Simulation summary

According to PBEsol, lonsdaleite-type tin (0001) (7.6 Å layer with hydrogen surface passivation) has a centre-to-centre vertical distance between the film's highest and lowest atoms other than hydrogen of 4.620 Å and a shortest distance between non-H atoms of 2.807 Å.
According to PBEsol, the (0001) surface of SiGe (R-3m) (19.2 Å film, hydrogen-capped) has a centre-to-centre vertical distance between the film's highest and lowest atoms other than hydrogen of 16.65 Å and a shortest distance between non-H atoms of 2.342 Å.
According to PBE, a (1 1 0)-oriented surface of Si (silicon) (13.6 Å layer with hydrogen surface passivation) has a centre-to-centre vertical distance between the film's highest and lowest atoms other than hydrogen of 11.55 Å and a shortest distance between non-H atoms of 2.353 Å.
According to PBE, Ge2Si (1 0 0) (#31) (4.0 Å layer with hydrogen surface passivation) has a centre-to-centre vertical distance between the film's highest and lowest atoms other than hydrogen of 1.968 Å and a shortest distance between non-H atoms of 2.403 Å.
According to PBE, GeSi5 (11-20) (#156) (7.8 Å layer with hydrogen surface passivation) has a centre-to-centre vertical distance between the film's highest and lowest atoms other than hydrogen of 5.905 Å and a shortest distance between non-H atoms of 2.355 Å.
At the PBE level, ordered Ge0.75Si0.25 (11-20) (#160) (6.0 Å layer with hydrogen surface passivation) shows a centre-to-centre vertical distance between the film's highest and lowest atoms other than hydrogen of 3.985 Å and a shortest distance between non-H atoms of 2.408 Å.
According to PBEsol, the (111) surface of diamond-cubic Ge (Fd-3m) (13.1 Å film, hydrogen-capped) has a centre-to-centre vertical distance between the film's highest and lowest atoms other than hydrogen of 10.56 Å and a shortest distance between non-H atoms of 2.450 Å.
According to PBEsol, 2H-silicon carbide (11-20) (#186) (6.2 Å layer with hydrogen surface passivation) has a centre-to-centre vertical distance between the film's highest and lowest atoms other than hydrogen of 4.595 Å and a shortest distance between non-H atoms of 1.874 Å.
According to PBE, GeSi2 (1 0 0) (#12) (17.7 Å layer with hydrogen surface passivation) has a centre-to-centre vertical distance between the film's highest and lowest atoms other than hydrogen of 15.64 Å and a shortest distance between non-H atoms of 2.359 Å.
According to PBEsol, the (11-20) surface of SnGe3 (P3m1) (6.2 Å film, hydrogen-capped) has a centre-to-centre vertical distance between the film's highest and lowest atoms other than hydrogen of 4.265 Å and a shortest distance between non-H atoms of 2.445 Å.
At the PBEsol level, ordered Sn0.25Si0.75 (0 1 0) (#42) (19.2 Å layer with hydrogen surface passivation) shows a centre-to-centre vertical distance between the film's highest and lowest atoms other than hydrogen of 17.91 Å and a shortest distance between non-H atoms of 2.356 Å.
At the r2SCAN level, ordered Sn0.5Ge0.5 (10-10) (#186) (11.2 Å layer with hydrogen surface passivation) shows a centre-to-centre vertical distance between the film's highest and lowest atoms other than hydrogen of 8.637 Å and a shortest distance between non-H atoms of 2.632 Å.
At the PBE level, ordered Si0.5Sn0.5 (0 1 0) (#38) (10.7 Å layer with hydrogen surface passivation) shows a centre-to-centre vertical distance between the film's highest and lowest atoms other than hydrogen of 8.751 Å and a shortest distance between non-H atoms of 2.369 Å.
According to PBEsol, ordered Ge0.25Si0.75 (11-20) (#160) (11.6 Å layer with hydrogen surface passivation) has a centre-to-centre vertical distance between the film's highest and lowest atoms other than hydrogen of 9.734 Å and a shortest distance between non-H atoms of 2.339 Å.
According to PBE, ordered Sn0.25Si0.25Ge0.5 (0 0 1) (#12) (21.3 Å layer with hydrogen surface passivation) has a centre-to-centre vertical distance between the film's highest and lowest atoms other than hydrogen of 20.82 Å and a shortest distance between non-H atoms of 2.417 Å.
At the PBEsol level, the (001) surface of C (Ia-3) (6.7 Å film, hydrogen-capped) shows a centre-to-centre vertical distance between the film's highest and lowest atoms other than hydrogen of 5.188 Å and a shortest distance between non-H atoms of 1.448 Å.
At the PBEsol level, SnGe2 (0 0 1) (#12) (5.4 Å layer with hydrogen surface passivation) shows a centre-to-centre vertical distance between the film's highest and lowest atoms other than hydrogen of 4.929 Å and a shortest distance between non-H atoms of 2.436 Å.
At the PBEsol level, SnGeSi (0 0 1) (#12) (5.3 Å layer with hydrogen surface passivation) shows a centre-to-centre vertical distance between the film's highest and lowest atoms other than hydrogen of 4.799 Å and a shortest distance between non-H atoms of 2.335 Å.